Computed values

RhZrP (No. 62) by DFT-r2SCAN => crystallographic density D<sub>x</sub> 8.15 g/cm3, energy relative to competing phases -186 meV atom⁻¹, cohesive energy (E<sub>coh</sub>) 6.22 eV per atom, electronic density of states at the Fermi level N(E<sub>F</sub>) 0.08 per eV per atom
VK<sub>3</sub>O<sub>4</sub> (No. 121), (001) surface by DFT-r2SCAN (remark: perhaps lowered by a distortion) => specific surface energy 0.31 J/m²
LiTb2Pd5 (I4/mmm), (110) surface by DFT-r2SCAN => specific surface energy 1.40 J/m²
Sc<sub>4</sub>GeN<sub>3</sub> (No. 194), (10-12) surface by DFT-r2SCAN => work function Φ 3.08 eV